Computed values

Compound	Space group	Case	Functional	Remark	Axial hyperfine parameter b for ¹⁸³W (with A∥ = a + 2b) [MHz]
IGZO	P2/m, monoclinic	substitutional W impurity at the Ga site, Ga and Zn ordered in rows, charge +2, spin 1/2, about Cs symmetry, nucleus: W with 5 O at 1.84 to 2.11 Å, part of the defect and with the most spin	HSE06	transition-metal guests' couplings missed their lab check; sensitive to the k-mesh; the orbital term is left out, and may be large; the isotropic part lacks core polarization; in a test radical the isotropic part was over 25% off the all-electron value	-32.5